Relaxed structures from a DFT study of interstitial H near the interface of pseudomorphic Al0.5Ga0.5N on GaN(0001)

They can include metastable forms and reference structures, such as a clean host or a free molecule. Learned potentials proposed many of the starting structures, and made any amorphous part.

A periodic cell (Al40Ga120HN160, charge +1), relaxed in r2SCAN:
321
Lattice="12.7344 0 0 0 11.0283 0 0 0 25.6158" pbc="T T T"
N 3.17 1.801 0.664
N 6.376 1.822 0.717
N 9.551 1.84 0.676
N 12.733 1.84 0.721
N 1.557 4.603 0.664
N 7.983 4.604 0.67
N 11.141 4.603 0.716
N 12.733 7.349 0.676
N 3.173 7.369 0.716
N 6.39 7.375 0.669
N 9.556 7.355 0.722
N 1.584 10.103 0.717
N 4.774 10.11 0.677
N 7.971 10.112 0.718
N 11.141 10.108 0.676
N 4.798 4.607 0.804
Ga 4.774 0.91 1.343
Ga 11.135 0.912 1.336
Ga 3.014 3.576 1.317
Ga 6.489 3.625 1.344
Ga 9.566 3.671 1.339
Ga 1.579 6.439 1.343
Ga 7.968 6.439 1.343
Ga 11.148 6.439 1.349
Ga 4.794 6.576 1.341
Ga 6.376 9.213 1.338
Ga 9.562 9.193 1.349
Ga 12.722 9.182 1.337
Ga 1.571 0.895 1.35
Ga 7.982 0.91 1.35
Ga 12.707 3.676 1.35
Ga 3.179 9.213 1.35
H 4.644 4.55 1.816
N 1.594 0.921 3.299
N 4.775 0.92 3.293
N 7.962 0.922 3.301
N 11.141 0.919 3.293
N 0.003 3.678 3.299
N 3.187 3.678 3.267
N 6.37 3.68 3.291
N 9.55 3.676 3.293
N 1.592 6.433 3.293
N 4.779 6.434 3.288
N 7.958 6.434 3.295
N 11.146 6.435 3.301
N 3.186 9.193 3.3
N 6.366 9.192 3.293
N 9.553 9.192 3.301
N 12.733 9.19 3.293
Ga 3.186 1.834 3.941
Ga 6.369 1.834 3.939
Ga 9.554 1.839 3.941
Ga 12.732 1.837 3.937
Ga 1.589 4.601 3.941
Ga 7.967 4.6 3.944
Ga 11.142 4.598 3.939
Ga -0.001 7.355 3.941
Ga 3.18 7.356 3.938
Ga 6.375 7.358 3.943
Ga 9.554 7.355 3.938
Ga 1.589 10.108 3.939
Ga 4.777 10.11 3.941
Ga 7.962 10.11 3.939
Ga 11.144 10.111 3.94
Ga 4.782 4.599 3.981
N 0 1.839 5.889
N 3.185 1.841 5.888
N 6.367 1.84 5.889
N 9.551 1.839 5.892
N 1.595 4.595 5.888
N 4.775 4.596 5.903
N 7.959 4.596 5.892
N 11.143 4.596 5.891
N 0.002 7.353 5.892
N 3.185 7.352 5.889
N 6.367 7.353 5.892
N 9.551 7.353 5.89
N 1.592 10.11 5.89
N 4.776 10.111 5.891
N 7.959 10.11 5.891
N 11.143 10.11 5.892
Ga 1.59 0.919 6.531
Ga 4.776 0.92 6.532
Ga 7.96 0.919 6.532
Ga 11.143 0.919 6.531
Ga -0.001 3.676 6.531
Ga 3.178 3.674 6.54
Ga 6.373 3.673 6.54
Ga 9.553 3.676 6.532
Ga 1.592 6.435 6.531
Ga 4.775 6.441 6.54
Ga 7.961 6.435 6.533
Ga 11.143 6.434 6.532
Ga 0 9.191 6.531
Ga 3.183 9.192 6.532
Ga 6.368 9.193 6.532
Ga 9.551 9.191 6.531
N 1.592 0.92 8.484
N 4.775 0.92 8.482
N 7.958 0.92 8.485
N 11.142 0.92 8.482
N 0 3.677 8.484
N 3.183 3.677 8.486
N 6.366 3.676 8.488
N 9.55 3.677 8.483
N 1.592 6.433 8.482
N 4.775 6.434 8.488
N 7.958 6.434 8.483
N 11.142 6.434 8.485
N 0 9.191 8.483
N 3.183 9.19 8.485
N 6.367 9.191 8.483
N 9.55 9.191 8.485
Ga 3.184 1.838 9.123
Ga 6.366 1.837 9.126
Ga 9.552 1.839 9.121
Ga 12.733 1.838 9.123
Ga 1.591 4.597 9.123
Ga 4.774 4.595 9.127
Ga 7.961 4.597 9.123
Ga 11.141 4.595 9.123
Ga 0.001 7.354 9.121
Ga 3.181 7.353 9.126
Ga 6.369 7.354 9.123
Ga 9.55 7.352 9.124
Ga 1.59 10.109 9.123
Ga 4.776 10.11 9.121
Ga 7.958 10.109 9.123
Ga 11.143 10.111 9.12
N 3.185 1.84 11.075
N 6.363 1.837 11.08
N 9.552 1.84 11.073
N 12.731 1.837 11.079
N 1.593 4.597 11.075
N 4.772 4.594 11.081
N 7.96 4.597 11.075
N 11.139 4.594 11.079
N 0.001 7.353 11.073
N 3.18 7.351 11.08
N 6.368 7.354 11.075
N 9.547 7.351 11.079
N 1.589 10.108 11.079
N 4.776 10.111 11.074
N 7.955 10.108 11.079
N 11.144 10.111 11.073
Ga 1.592 0.92 11.709
Ga 4.772 0.918 11.72
Ga 7.959 0.92 11.709
Ga 11.139 0.918 11.718
Ga 0 3.677 11.709
Ga 3.18 3.675 11.72
Ga 6.367 3.677 11.71
Ga 9.548 3.675 11.719
Ga 1.588 6.432 11.72
Ga 4.776 6.435 11.71
Ga 7.956 6.432 11.72
Ga 11.143 6.434 11.708
Ga 3.184 9.192 11.709
Ga 6.364 9.19 11.72
Ga 9.551 9.191 11.708
Ga 12.731 9.189 11.718
N 1.622 0.938 13.661
N 4.743 0.901 13.686
N 7.989 0.938 13.661
N 11.11 0.902 13.684
N 0.03 3.695 13.661
N 3.151 3.658 13.686
N 6.397 3.695 13.662
N 9.518 3.659 13.685
N 1.56 6.415 13.685
N 7.926 6.415 13.685
N 4.806 6.452 13.662
N 11.173 6.452 13.661
N 3.214 9.209 13.662
N 6.334 9.172 13.685
N 9.581 9.209 13.66
N 12.702 9.172 13.684
Ga 0 1.839 14.277
Al 3.183 1.839 14.266
Ga 6.367 1.839 14.278
Al 9.549 1.839 14.265
Al 1.591 4.595 14.266
Ga 4.775 4.596 14.279
Al 7.957 4.596 14.266
Ga 11.142 4.596 14.277
Al -0.001 7.353 14.265
Ga 3.184 7.353 14.278
Al 6.366 7.352 14.267
Ga 9.55 7.353 14.277
Ga 1.592 10.11 14.277
Al 4.774 10.11 14.266
Ga 7.959 10.11 14.277
Al 11.141 10.11 14.264
N 3.149 1.82 16.164
N 9.515 1.819 16.162
N 0.028 1.855 16.237
N 6.395 1.856 16.239
N 1.558 4.576 16.163
N 4.803 4.612 16.24
N 7.923 4.576 16.163
N 11.17 4.612 16.237
N 6.332 7.333 16.164
N 12.7 7.333 16.161
N 3.212 7.369 16.239
N 9.578 7.369 16.237
N 1.62 10.127 16.237
N 4.741 10.091 16.163
N 7.986 10.127 16.237
N 11.108 10.09 16.16
Al 1.594 0.922 16.799
Ga 4.766 0.915 16.804
Al 7.961 0.922 16.799
Ga 11.133 0.914 16.801
Al 0.002 3.679 16.798
Ga 3.174 3.672 16.805
Al 6.369 3.679 16.801
Ga 9.541 3.672 16.802
Ga 1.582 6.429 16.803
Al 4.778 6.435 16.802
Ga 7.949 6.429 16.804
Al 11.145 6.436 16.797
Al 3.186 9.193 16.799
Ga 6.358 9.185 16.803
Al 9.553 9.193 16.797
Ga 12.724 9.186 16.801
N 1.625 0.939 18.695
N 7.991 0.94 18.696
N 0.033 3.697 18.695
N 6.398 3.697 18.701
N 4.808 6.452 18.701
N 11.175 6.454 18.693
N 3.216 9.21 18.696
N 9.583 9.211 18.693
N 4.741 0.901 18.768
N 11.108 0.9 18.762
N 3.15 3.658 18.771
N 9.515 3.658 18.766
N 1.558 6.415 18.767
N 7.924 6.414 18.768
N 6.333 9.171 18.767
N 12.7 9.172 18.763
Ga 0.004 1.842 19.326
Al 3.176 1.835 19.329
Ga 6.373 1.842 19.33
Al 9.545 1.835 19.327
Al 1.584 4.593 19.329
Ga 4.78 4.599 19.334
Al 7.953 4.593 19.332
Ga 11.147 4.6 19.326
Al 6.361 7.35 19.332
Ga 3.189 7.357 19.33
Ga 9.557 7.357 19.327
Al 12.727 7.35 19.327
Ga 1.596 10.113 19.327
Al 4.769 10.106 19.328
Ga 7.965 10.113 19.327
Al 11.136 10.107 19.327
N 3.145 1.817 21.229
N 9.514 1.817 21.222
N 1.553 4.574 21.229
N 7.919 4.573 21.231
N 6.328 7.331 21.231
N 12.696 7.331 21.222
N 4.738 10.089 21.224
N 11.105 10.088 21.222
N 0.027 1.855 21.291
N 6.397 1.858 21.301
N 4.803 4.613 21.313
N 11.17 4.614 21.292
N 3.214 7.37 21.301
N 9.58 7.371 21.293
N 1.62 10.126 21.292
N 7.989 10.128 21.293
Ga 3.165 3.667 21.85
Al 1.588 0.918 21.854
Ga 4.766 0.912 21.854
Al 7.964 0.92 21.857
Ga 11.131 0.912 21.855
Al 6.373 3.676 21.861
Ga 9.543 3.669 21.853
Al 12.731 3.676 21.854
Ga 1.577 6.431 21.853
Al 4.777 6.441 21.86
Ga 7.952 6.43 21.855
Al 11.144 6.436 21.857
Al 3.185 9.196 21.857
Ga 6.358 9.189 21.854
Al 9.554 9.193 21.857
Ga 12.721 9.185 21.855
N 1.62 0.937 23.752
N 4.739 0.897 23.819
N 7.994 0.941 23.755
N 11.105 0.898 23.818
N 0.029 3.694 23.752
N 3.143 3.654 23.841
N 6.392 3.701 23.783
N 9.513 3.655 23.816
N 1.553 6.415 23.818
N 4.808 6.448 23.782
N 7.926 6.415 23.819
N 11.176 6.454 23.755
N 3.218 9.213 23.756
N 6.331 9.172 23.817
N 9.586 9.211 23.755
N 12.696 9.169 23.817
Ga 4.764 4.593 24.306
Al 3.174 1.816 24.379
Ga 6.372 1.825 24.379
Al 9.549 1.836 24.391
Ga 12.732 1.839 24.381
Al 1.567 4.6 24.38
Al 7.967 4.601 24.387
Ga 11.142 4.6 24.378
Ga 3.172 7.365 24.378
Al 6.378 7.36 24.386
Ga 9.559 7.358 24.384
Al 12.725 7.353 24.392
Ga 1.589 10.109 24.378
Al 4.772 10.105 24.391
Ga 7.967 10.112 24.38
Al 11.138 10.108 24.392

A periodic cell (Al40Ga120HN160, charge +1), relaxed in r2SCAN:
321
Lattice="12.7344 0 0 0 11.0283 0 0 0 25.6158" pbc="T T T"
N 3.162 1.8 0.642
N 1.548 4.605 0.644
N 6.355 1.845 0.731
N 9.538 1.836 0.677
N 12.725 1.836 0.718
N 4.744 4.585 0.734
N 7.942 4.595 0.684
N 11.13 4.595 0.72
N 3.181 7.35 0.724
N 6.358 7.349 0.682
N 12.724 7.347 0.674
N 9.546 7.354 0.724
N 1.583 10.095 0.716
N 4.766 10.106 0.676
N 7.954 10.114 0.723
N 11.133 10.107 0.676
Ga 3.108 3.642 1.184
Ga 1.575 0.901 1.329
Ga 4.758 0.912 1.321
Ga 7.955 0.925 1.343
Ga 11.126 0.913 1.327
Ga 6.357 3.685 1.331
Ga 9.538 3.67 1.323
Ga 12.719 3.674 1.334
Ga 1.578 6.434 1.319
Ga 4.772 6.434 1.329
Ga 7.951 6.434 1.329
Ga 11.14 6.434 1.339
Ga 3.181 9.192 1.339
Ga 6.357 9.193 1.321
Ga 9.549 9.196 1.341
Ga 12.717 9.18 1.326
N 3.065 3.534 3.182
H 4.08 3.621 3.16
N 1.554 0.877 3.288
N 4.763 0.927 3.291
N 7.95 0.942 3.302
N 11.133 0.917 3.29
N 0.025 3.675 3.295
N 6.371 3.697 3.313
N 9.567 3.672 3.287
N 1.607 6.431 3.286
N 7.961 6.439 3.298
N 11.148 6.429 3.297
N 4.798 6.495 3.301
N 3.185 9.196 3.3
N 6.373 9.225 3.285
N 9.549 9.197 3.3
N 12.721 9.172 3.288
Ga 3.132 1.724 3.95
Ga 6.357 1.837 3.948
Ga 9.552 1.838 3.937
Ga 12.722 1.831 3.928
Ga 1.587 4.62 3.939
Ga 8.021 4.605 3.939
Ga 11.159 4.594 3.928
Ga -0.001 7.346 3.933
Ga 3.177 7.372 3.944
Ga 6.414 7.426 3.939
Ga 9.563 7.361 3.931
Ga 1.57 10.08 3.931
Ga 4.775 10.113 3.935
Ga 7.968 10.132 3.931
Ga 11.143 10.109 3.933
Ga 5.103 4.849 4.122
N 0.003 1.84 5.884
N 3.183 1.836 5.886
N 6.367 1.845 5.898
N 9.554 1.843 5.891
N 1.612 4.597 5.878
N 7.968 4.6 5.892
N 11.154 4.597 5.884
N 0.008 7.35 5.887
N 3.19 7.358 5.896
N 6.374 7.363 5.894
N 9.557 7.355 5.888
N 1.591 10.109 5.888
N 4.778 10.115 5.89
N 7.963 10.117 5.888
N 11.147 10.111 5.888
N 4.804 4.622 5.953
Ga 1.583 0.915 6.536
Ga 4.779 0.92 6.538
Ga 7.966 0.921 6.534
Ga 11.145 0.92 6.528
Ga 0.007 3.675 6.526
Ga 3.185 3.671 6.527
Ga 9.567 3.678 6.533
Ga 1.597 6.438 6.534
Ga 7.97 6.442 6.537
Ga 11.148 6.435 6.528
Ga 0 9.189 6.53
Ga 3.182 9.202 6.535
Ga 6.375 9.207 6.537
Ga 9.555 9.194 6.529
Ga 6.405 3.662 6.574
Ga 4.778 6.485 6.584
N 1.594 0.922 8.485
N 4.778 0.923 8.485
N 7.962 0.923 8.486
N 11.146 0.922 8.48
N 0.008 3.68 8.478
N 3.193 3.68 8.473
N 6.377 3.678 8.506
N 9.557 3.68 8.482
N 1.597 6.435 8.482
N 4.78 6.445 8.512
N 7.962 6.437 8.485
N 11.146 6.435 8.482
N 0.003 9.192 8.481
N 3.185 9.195 8.486
N 6.37 9.196 8.485
N 9.553 9.193 8.483
Ga 0 1.841 9.123
Ga 3.187 1.841 9.124
Ga 6.37 1.834 9.136
Ga 9.556 1.842 9.123
Ga 1.599 4.598 9.122
Ga 4.778 4.598 9.134
Ga 7.973 4.603 9.133
Ga 11.149 4.598 9.123
Ga 0.003 7.355 9.122
Ga 3.178 7.361 9.138
Ga 6.38 7.363 9.136
Ga 9.556 7.356 9.125
Ga 1.591 10.111 9.126
Ga 4.778 10.113 9.127
Ga 7.963 10.113 9.127
Ga 11.146 10.113 9.121
N 3.187 1.843 11.072
N 6.366 1.838 11.085
N 9.554 1.842 11.073
N 12.733 1.84 11.076
N 1.597 4.598 11.071
N 4.774 4.596 11.082
N 7.965 4.6 11.079
N 11.143 4.596 11.076
N 0.004 7.355 11.072
N 3.181 7.354 11.085
N 6.373 7.357 11.081
N 9.55 7.353 11.078
N 1.59 10.111 11.079
N 4.778 10.113 11.075
N 7.958 10.111 11.079
N 11.146 10.113 11.071
Ga 1.593 0.923 11.71
Ga 4.773 0.92 11.724
Ga 7.963 0.922 11.713
Ga 11.142 0.92 11.72
Ga 0.003 3.679 11.71
Ga 3.182 3.677 11.724
Ga 6.371 3.679 11.714
Ga 9.553 3.677 11.723
Ga 1.589 6.433 11.723
Ga 4.778 6.438 11.714
Ga 7.961 6.436 11.726
Ga 11.146 6.436 11.71
Ga 3.185 9.196 11.714
Ga 6.367 9.194 11.725
Ga 9.554 9.194 11.71
Ga 12.732 9.191 11.72
N 1.622 0.939 13.659
N 4.743 0.903 13.685
N 7.99 0.939 13.661
N 11.111 0.903 13.682
N 0.031 3.696 13.659
N 3.151 3.66 13.685
N 6.398 3.696 13.662
N 9.52 3.66 13.684
N 1.559 6.416 13.684
N 7.928 6.417 13.687
N 4.806 6.453 13.662
N 11.173 6.453 13.659
N 3.214 9.211 13.662
N 6.335 9.175 13.686
N 9.581 9.21 13.659
N 12.702 9.173 13.683
Ga 0 1.84 14.279
Al 3.182 1.84 14.269
Ga 6.367 1.84 14.281
Al 9.55 1.84 14.268
Al 1.591 4.596 14.268
Ga 4.776 4.598 14.281
Al 7.959 4.597 14.269
Ga 11.143 4.598 14.279
Ga 3.183 7.354 14.28
Al 6.366 7.354 14.269
Ga 9.552 7.355 14.28
Al 12.733 7.354 14.267
Ga 1.591 10.112 14.28
Al 4.774 10.111 14.27
Ga 7.96 10.112 14.281
Al 11.141 10.111 14.266
N 3.147 1.82 16.162
N 9.514 1.82 16.161
N 0.026 1.856 16.236
N 6.394 1.856 16.237
N 1.556 4.576 16.162
N 4.802 4.613 16.237
N 7.923 4.577 16.162
N 11.169 4.613 16.236
N 6.331 7.334 16.162
N 12.698 7.333 16.16
N 3.21 7.37 16.237
N 9.577 7.37 16.236
N 1.618 10.127 16.236
N 4.739 10.091 16.163
N 7.986 10.127 16.237
N 11.106 10.091 16.16
Al 1.592 0.922 16.8
Ga 4.764 0.915 16.806
Al 7.96 0.922 16.801
Ga 11.13 0.915 16.804
Al 0.001 3.679 16.8
Ga 3.172 3.672 16.806
Al 6.368 3.679 16.802
Ga 9.539 3.672 16.805
Ga 1.58 6.429 16.805
Al 4.777 6.436 16.802
Ga 7.948 6.429 16.806
Al 11.143 6.436 16.8
Al 3.184 9.193 16.8
Ga 6.356 9.186 16.806
Al 9.552 9.193 16.801
Ga 12.722 9.186 16.804
N 1.621 0.939 18.694
N 7.988 0.939 18.695
N 0.029 3.696 18.694
N 6.396 3.697 18.696
N 4.806 6.453 18.696
N 11.171 6.453 18.694
N 3.213 9.21 18.694
N 9.58 9.21 18.695
N 4.738 0.9 18.766
N 11.104 0.9 18.763
N 3.146 3.657 18.766
N 9.512 3.657 18.765
N 1.554 6.414 18.765
N 7.921 6.414 18.766
N 6.33 9.171 18.765
N 12.696 9.171 18.763
Ga 0 1.841 19.327
Al 3.173 1.835 19.331
Ga 6.37 1.843 19.331
Al 9.54 1.835 19.331
Al 1.581 4.592 19.33
Ga 4.777 4.599 19.332
Al 7.949 4.593 19.332
Ga 11.142 4.6 19.329
Al 6.358 7.349 19.332
Al 12.723 7.35 19.328
Ga 3.186 7.356 19.33
Ga 9.552 7.356 19.331
Ga 1.593 10.112 19.328
Al 4.766 10.105 19.33
Ga 7.961 10.113 19.332
Al 11.132 10.106 19.33
N 3.14 1.815 21.226
N 9.507 1.817 21.225
N 1.548 4.573 21.225
N 7.915 4.574 21.227
N 6.325 7.33 21.227
N 12.69 7.331 21.222
N 4.734 10.086 21.223
N 11.099 10.088 21.223
N 0.021 1.854 21.289
N 6.392 1.857 21.295
N 4.798 4.612 21.298
N 11.163 4.613 21.292
N 3.209 7.369 21.294
N 9.574 7.37 21.295
N 1.615 10.123 21.291
N 7.983 10.127 21.296
Al 1.583 0.916 21.851
Ga 4.763 0.91 21.852
Al 7.955 0.921 21.861
Ga 11.124 0.912 21.856
Ga 3.166 3.669 21.854
Al 6.364 3.678 21.861
Ga 9.533 3.67 21.858
Al 12.726 3.675 21.851
Ga 1.575 6.431 21.85
Al 4.773 6.435 21.86
Ga 7.944 6.427 21.86
Al 11.138 6.435 21.858
Al 3.181 9.191 21.857
Ga 6.352 9.184 21.859
Al 9.547 9.192 21.86
Ga 12.716 9.184 21.855
N 1.61 0.93 23.746
N 0.018 3.692 23.747
N 4.737 0.893 23.814
N 7.984 0.94 23.76
N 11.097 0.897 23.819
N 3.135 3.651 23.825
N 6.392 3.696 23.763
N 9.504 3.655 23.823
N 1.548 6.418 23.812
N 7.917 6.412 23.824
N 4.803 6.452 23.762
N 11.169 6.452 23.757
N 3.212 9.208 23.756
N 6.326 9.168 23.823
N 9.578 9.21 23.758
N 12.688 9.168 23.818
Al 3.168 1.815 24.361
Ga 6.362 1.839 24.382
Al 9.538 1.835 24.39
Ga 12.727 1.837 24.375
Al 1.563 4.599 24.36
Ga 4.771 4.597 24.373
Al 7.948 4.594 24.392
Ga 11.135 4.597 24.378
Al 6.359 7.35 24.391
Ga 3.179 7.354 24.378
Ga 9.548 7.355 24.382
Al 12.721 7.35 24.387
Ga 1.585 10.104 24.376
Al 4.765 10.104 24.387
Ga 7.957 10.112 24.381
Al 11.131 10.107 24.389

A periodic cell (Al40Ga120HN160, charge +1), relaxed in r2SCAN:
321
Lattice="12.7344 0 0 0 11.0283 0 0 0 25.6158" pbc="T T T"
N 0.005 1.844 0.724
N 3.187 1.841 0.679
N 6.373 1.841 0.723
N 9.553 1.839 0.677
N 1.6 4.6 0.684
N 4.789 4.6 0.716
N 7.963 4.594 0.675
N 11.151 4.598 0.723
N 0.005 7.355 0.679
N 3.194 7.362 0.717
N 6.405 7.373 0.654
N 9.562 7.355 0.721
N 1.596 10.114 0.724
N 4.776 10.112 0.676
N 7.966 10.115 0.721
N 11.143 10.111 0.678
Ga 4.827 6.464 1.181
Ga 1.596 0.927 1.341
Ga 4.774 0.921 1.329
Ga 7.971 0.925 1.339
Ga 11.141 0.918 1.331
Ga 0.01 3.682 1.344
Ga 3.185 3.671 1.325
Ga 6.384 3.677 1.337
Ga 9.555 3.672 1.329
Ga 1.587 6.438 1.326
Ga 7.974 6.425 1.316
Ga 11.154 6.436 1.34
Ga 3.189 9.205 1.338
Ga 6.368 9.206 1.316
Ga 9.561 9.195 1.339
Ga 12.73 9.193 1.331
H 3.83 5.882 2.898
N 1.588 0.932 3.298
N 4.774 0.921 3.293
N 7.963 0.904 3.297
N 11.14 0.916 3.292
N 0.009 3.683 3.302
N 3.197 3.684 3.3
N 6.393 3.654 3.299
N 9.553 3.67 3.291
N 1.599 6.441 3.3
N 4.661 6.369 3.262
N 7.932 6.418 3.282
N 11.135 6.429 3.298
N 3.174 9.223 3.3
N 6.341 9.172 3.283
N 9.545 9.183 3.297
N 12.727 9.189 3.294
Ga 3.178 1.831 3.937
Ga 6.379 1.811 3.936
Ga 9.553 1.831 3.935
Ga 12.727 1.843 3.933
Ga 7.974 4.58 3.941
Ga 11.144 4.59 3.933
Ga 9.548 7.348 3.929
Ga 6.416 7.378 3.943
Ga 12.717 7.354 3.936
Ga 1.567 10.133 3.936
Ga 4.768 10.123 3.942
Ga 7.959 10.101 3.93
Ga 11.136 10.109 3.934
Ga 4.824 4.466 4.013
Ga 1.59 4.594 3.951
Ga 3.092 7.457 4.011
N 3.179 1.836 5.891
N 6.365 1.831 5.89
N 9.545 1.831 5.889
N 12.728 1.837 5.889
N 1.591 4.595 5.899
N 4.778 4.58 5.923
N 7.956 4.588 5.891
N 11.138 4.591 5.888
N 6.341 7.336 5.866
N 9.536 7.345 5.883
N 12.726 7.349 5.89
N 3.17 7.361 5.922
N 1.583 10.11 5.891
N 4.767 10.108 5.892
N 7.947 10.097 5.883
N 11.134 10.104 5.888
Ga 1.582 0.919 6.534
Ga 4.772 0.919 6.535
Ga 7.957 0.909 6.531
Ga 11.138 0.914 6.529
Ga 3.169 3.664 6.549
Ga 9.552 3.668 6.531
Ga 12.727 3.672 6.534
Ga 1.571 6.427 6.548
Ga 4.76 6.425 6.542
Ga 7.953 6.422 6.529
Ga 11.132 6.428 6.529
Ga 6.355 9.188 6.529
Ga 9.543 9.184 6.527
Ga 12.725 9.189 6.531
Ga 6.381 3.659 6.555
Ga 3.173 9.209 6.555
N 1.586 0.917 8.486
N 4.771 0.916 8.484
N 7.954 0.912 8.483
N 11.138 0.915 8.481
N 3.178 3.672 8.492
N 6.365 3.669 8.497
N 9.546 3.672 8.482
N 12.729 3.673 8.486
N 1.584 6.43 8.491
N 4.768 6.428 8.486
N 7.949 6.43 8.476
N 11.134 6.43 8.482
N 3.177 9.191 8.497
N 6.36 9.182 8.476
N 9.544 9.185 8.48
N 12.729 9.187 8.482
Ga 3.179 1.832 9.128
Ga 6.364 1.829 9.131
Ga 9.547 1.834 9.121
Ga 12.727 1.834 9.126
Ga 1.585 4.591 9.13
Ga 4.77 4.589 9.131
Ga 7.959 4.592 9.127
Ga 11.136 4.591 9.125
Ga 3.175 7.35 9.131
Ga 6.362 7.348 9.126
Ga 9.543 7.348 9.122
Ga 12.726 7.351 9.125
Ga 1.581 10.108 9.13
Ga 4.773 10.107 9.127
Ga 7.953 10.102 9.123
Ga 11.137 10.107 9.12
N 3.183 1.836 11.077
N 6.362 1.833 11.082
N 9.549 1.836 11.072
N 12.728 1.834 11.079
N 1.59 4.593 11.078
N 4.77 4.591 11.082
N 7.959 4.595 11.075
N 11.136 4.591 11.078
N 3.177 7.348 11.081
N 9.543 7.347 11.076
N 6.365 7.35 11.074
N 12.731 7.351 11.075
N 1.584 10.106 11.082
N 4.775 10.107 11.075
N 7.952 10.104 11.076
N 11.14 10.107 11.071
Ga 1.588 0.918 11.713
Ga 4.77 0.915 11.724
Ga 7.958 0.915 11.711
Ga 11.137 0.915 11.72
Ga 3.178 3.672 11.724
Ga 6.366 3.674 11.712
Ga 9.546 3.672 11.721
Ga 12.731 3.674 11.712
Ga 1.585 6.43 11.723
Ga 4.773 6.431 11.713
Ga 7.954 6.43 11.723
Ga 11.139 6.431 11.71
Ga 3.181 9.189 11.712
Ga 6.362 9.186 11.723
Ga 9.548 9.188 11.709
Ga 12.727 9.187 11.722
N 1.622 0.936 13.662
N 4.743 0.899 13.686
N 7.989 0.935 13.66
N 11.11 0.899 13.683
N 0.03 3.693 13.661
N 3.151 3.657 13.686
N 6.397 3.693 13.661
N 9.518 3.656 13.684
N 1.559 6.414 13.685
N 7.926 6.414 13.684
N 4.805 6.45 13.662
N 11.172 6.45 13.66
N 3.213 9.207 13.661
N 6.335 9.17 13.685
N 9.581 9.207 13.659
N 12.701 9.171 13.684
Ga -0.001 1.838 14.28
Al 3.182 1.837 14.269
Ga 6.368 1.837 14.28
Al 9.55 1.837 14.267
Al 1.591 4.594 14.268
Ga 4.776 4.594 14.281
Al 7.958 4.594 14.268
Ga 11.142 4.595 14.28
Ga 3.183 7.352 14.281
Al 6.366 7.351 14.269
Ga 9.551 7.352 14.28
Al 12.733 7.351 14.268
Ga 1.591 10.109 14.28
Al 4.774 10.108 14.269
Ga 7.959 10.108 14.28
Al 11.141 10.108 14.267
N 3.151 1.819 16.163
N 9.518 1.819 16.161
N 0.03 1.855 16.237
N 6.397 1.855 16.237
N 1.559 4.576 16.162
N 4.805 4.612 16.238
N 7.926 4.576 16.162
N 11.172 4.612 16.236
N 6.335 7.333 16.163
N 12.702 7.333 16.162
N 3.213 7.369 16.238
N 9.581 7.369 16.237
N 1.622 10.126 16.237
N 4.743 10.09 16.163
N 7.989 10.126 16.237
N 11.11 10.09 16.161
Al 1.596 0.922 16.801
Ga 4.768 0.914 16.805
Al 7.964 0.922 16.8
Ga 11.135 0.914 16.805
Al 0.005 3.679 16.801
Ga 3.176 3.672 16.806
Al 6.372 3.679 16.801
Ga 9.544 3.671 16.805
Ga 1.584 6.428 16.806
Al 4.78 6.436 16.802
Ga 7.952 6.428 16.805
Al 11.148 6.436 16.801
Al 3.188 9.193 16.802
Ga 6.36 9.185 16.806
Al 9.556 9.193 16.8
Ga 12.726 9.185 16.805
N 1.628 0.941 18.695
N 7.996 0.941 18.695
N 0.037 3.697 18.695
N 6.404 3.697 18.696
N 4.812 6.455 18.698
N 11.18 6.454 18.695
N 3.22 9.211 18.697
N 9.588 9.212 18.695
N 4.745 0.902 18.765
N 11.113 0.901 18.765
N 3.154 3.659 18.767
N 9.521 3.658 18.765
N 1.562 6.416 18.766
N 7.929 6.416 18.766
N 6.337 9.173 18.766
N 12.704 9.173 18.765
Ga 0.009 1.844 19.332
Al 3.181 1.836 19.331
Ga 6.377 1.843 19.33
Al 9.549 1.837 19.33
Al 1.589 4.594 19.331
Ga 4.785 4.601 19.332
Al 7.958 4.593 19.329
Ga 11.153 4.6 19.331
Ga 3.193 7.358 19.332
Al 6.365 7.351 19.332
Ga 9.562 7.358 19.33
Al 12.732 7.351 19.331
Ga 1.6 10.115 19.331
Al 4.773 10.108 19.329
Ga 7.97 10.115 19.329
Al 11.141 10.108 19.331
N 3.151 1.819 21.226
N 9.52 1.819 21.225
N 1.56 4.577 21.226
N 7.929 4.575 21.223
N 6.336 7.334 21.228
N 12.703 7.334 21.225
N 4.743 10.092 21.224
N 11.111 10.091 21.225
N 0.035 1.859 21.296
N 6.402 1.857 21.294
N 4.81 4.615 21.299
N 11.178 4.615 21.296
N 3.219 7.372 21.299
N 9.588 7.373 21.294
N 1.625 10.13 21.295
N 7.995 10.13 21.294
Al 1.598 0.924 21.86
Ga 4.77 0.918 21.857
Al 7.968 0.924 21.859
Ga 11.138 0.916 21.858
Al 0.008 3.681 21.861
Ga 3.176 3.672 21.856
Al 6.378 3.679 21.856
Ga 9.548 3.672 21.857
Ga 1.585 6.429 21.856
Al 4.784 6.438 21.86
Ga 7.959 6.428 21.851
Al 11.152 6.437 21.86
Al 3.19 9.198 21.857
Ga 6.363 9.192 21.851
Al 9.56 9.195 21.859
Ga 12.729 9.188 21.858
N 1.631 0.944 23.759
N 4.745 0.904 23.821
N 8.001 0.944 23.757
N 11.113 0.902 23.822
N 0.042 3.701 23.76
N 3.153 3.658 23.822
N 6.411 3.697 23.755
N 9.524 3.658 23.821
N 1.561 6.416 23.822
N 7.937 6.413 23.815
N 4.819 6.459 23.767
N 11.185 6.456 23.758
N 3.222 9.219 23.756
N 6.339 9.181 23.815
N 9.592 9.214 23.758
N 12.704 9.173 23.822
Ga 0.008 1.845 24.383
Al 3.184 1.838 24.39
Ga 6.378 1.841 24.38
Al 9.555 1.839 24.39
Al 1.594 4.596 24.393
Ga 4.787 4.589 24.363
Al 7.965 4.594 24.386
Ga 11.153 4.6 24.382
Al 0.001 7.355 24.39
Ga 3.183 7.366 24.363
Al 6.387 7.363 24.359
Ga 9.566 7.358 24.378
Ga 1.597 10.118 24.381
Al 4.776 10.114 24.386
Ga 7.972 10.118 24.378
Al 11.145 10.111 24.391
